{"formula": "Ag2SiO5", "sg": "I41/a", "xc": "r2SCAN", "magnetic moment [Bohr magnetons per atom]": 0.0}
{"formula": "monoclinic Cu₂CaO₃", "sg": "C2/c, monoclinic", "xc": "r2SCANh", "magnetic moment [Bohr magnetons per atom]": 0.0}